{"compound": "Cd₂Hg₃Se₅", "space_group": "#119", "method": "GGA-PBEsol", "atomic volume [Å³ per atom]": 29}
{"compound": "ZrAl3-type Pd3In", "space_group": "I4/mmm", "system": "+1% uniaxial strain along [001]", "method": "PET-OMat-S (machine-learned potential)", "energy relative to the unstrained structure [meV per atom]": 0.314, "axial stress under uniaxial loading (tensile positive) [GPa]": 0.638}
{"compound": "NbSiSe", "space_group": "#129", "method": "rev-vdW-DF2", "atomic volume [Å³ per atom]": 18}
{"compound": "Nb₂Al", "space_group": "#139", "system": "lattice fixed to that of Nb₂In", "method": "GGA-PBEsol", "Debye temperature (elastic) [K]": 318.5}
{"compound": "Al₇P₄Sb₃", "space_group": "#146", "system": "-1% (11-20) biaxial strain", "method": "SG4", "calculated bandgap [eV]": 1.0}
{"compound": "MgBe₃Se₄", "space_group": "#215", "method": "GGA-PBEsol", "orientationally averaged effective hole mass (harmonic average) [mₑ]": 0.429}
{"compound": "Ti₂CoCu", "space_group": "#123", "method": "v2-sregTM", "density of states N(E) averaged over approximately EF ± 0.2 eV [states/eV per atom]": 0.967, "Fermi-surface average of vF [10⁵ m/s]": 2.603, "spin polarization around the Fermi energy [%]": 16.71, "highest spin magnetic moment among all atomic sites [μB]": 1.220}
{"compound": "In₂SnTe", "space_group": "#31", "method": "AM05", "remark": "doubtful: it includes the strain energy of another functional's geometry", "heat of formation [eV per atom]": -0.1}